Simulation summary

(101) twin boundary in C54 TiSi₂ decorated with B interstitials, 1.24 solute atoms per nm², with a the shortest axis and c the longest by RPBE (remark: not checked against measurements; the solute's site lies off the boundary plane) => segregation energy at the most favourable site relative to the corresponding bulk TiSi₂ site, negative if bound 0.18 eV